Simulation summary

Within r2SCAN with spin-orbit coupling, Bi3AsSe3 [P2_1/m] is found to have an inversion energy by r2SCAN (negative if inverted) of 0.18 eV. Within r2SCAN with spin-orbit coupling, BiAuO2 [Immm] is found to have an inversion energy by r2SCAN (negative if inverted) of 1.04 eV.